PBEsol on rescaled r²SCAN geometries gives O migration by the interstitial mechanism in Ru2Al3 (I4/mmm) (remark: not checked against measurements) a classical energy barrier to three-dimensional migration (no ZPE) of 2.26 eV and a migration energy E_m for three-dimensional diffusion including r2SCAN ZPE of 2.24 eV.
scalar-relativistic r²SCAN predicts that an isolated neutral Sr–Tl atom pair (lowest electronic state found) has an energy gap between the two lowest electronic configurations found at 1 Å of 0.73 eV, an energy gap between the two lowest electronic configurations found at 1.1 Å of 0.67 eV, an energy gap between the two lowest electronic configurations found at 1.2 Å of 0.53 eV, an energy gap between the two lowest electronic configurations found at 1.3 Å of 0.34 eV, an energy gap between the two lowest electronic configurations found at 1.4 Å of 0.15 eV and an energy gap between the two lowest electronic configurations found at 1.5 Å of 0.02 eV.